Calculated properties

hybrid DFT (HSE06) run on InTe (Pm-3m), under 1.5 GPa finished: density of states within about 0.2 eV of the Fermi level = 0.422 states/eV per atom, mean Fermi velocity = 9.712 10⁵ m/s
revPBE0 run on Pb2HfO4 (I4/mmm), under 15 GPa finished: calculated smallest direct gap = 3.434 eV
SevenNet-l3i5 (machine-learned potential) run on CrPd12Sn3 (P4/mmm) (remark: without LO-TO splitting) finished: highest zone-center phonon = 217 cm⁻¹
DFT (PBEsol) run on Sr2AgO2Cl (R-3m) finished: elastic Debye temperature = 243.9 K
DFT-LDA run on WSn3Se8 (P2/m) finished: density of states within about 0.4 eV of the Fermi level = 0.325 states/eV per atom
DFT (r2SCAN) run on SrMnO3 (R-3c), spins ferromagnetic finished: magnetic moment = 0.6 μB per atom
DFT (PBEsol) run on FeCo3N (Pm-3m) finished: bulk modulus = 252 GPa
DFT (PBEsol) run on MnCo3Pd (Imm2), -3.6% isotropic strain within the (010) plane (remark: doubtful) finished: density of states within about 0.2 eV of the Fermi level = 1.293 states/eV per atom, spin polarisation near the Fermi level = -24.51 %, largest spin moment on one atom = 1.430 μB, energy relative to the unstrained cell = 29.65 meV/atom, mean in-plane stress, positive in tension = -12.62 GPa
r2SCAN+rVV10 run on ZrSnSe4 (P2/m), using the ZrTiSe4 cell parameters finished: mean distance to the nearest neighbour = 2.664 Å, mean distance from the Sn site to its 6 nearest neighbours = 2.684 Å
MACE-MPA-0 (machine-learned potential) run on Cu12Ga3Ge (Fmm2) finished: volume = 13 Å³ per atom
DFT (r2SCAN) run on Co5Ti6 (Immm), on the lattice of Co5Al6 finished: density of states within about 0.4 eV of the Fermi level = 1.038 states/eV per atom, shear modulus (Hill average) = 54.47 GPa, Young's modulus (Hill average) = 152.5 GPa, Poisson's ratio (Hill average) = 0.400, longitudinal speed of sound in a polycrystal = 6.705 km/s, transverse speed of sound in a polycrystal = 2.743 km/s
hybrid DFT (HSE06) run on Mn2CSb (P63/mmc) (remark: doubtful) finished: formation energy = 0.3 eV per atom
DFT (PBEsol) run on SrAuIn (Pnma) finished: volume = 25 Å³ per atom
DFT (r2SCAN) run on La2Lu2SiGeO (Cmcm) finished: density = 7.609 g/cm³, mean distance to the nearest neighbour = 2.633 Å, lattice constant a = 6.333 Å, lattice constant b = 16.20 Å, lattice constant c = 6.334 Å
DFT (PBEsol) run on Fe3In (P6_3/mmc), magnetic moments in a 120° arrangement finished: mean distance to the nearest neighbour = 2.485 Å
evGW@r2SCAN run on In4Ga2P5As (P3m1) finished: calculated band gap = 1.0 eV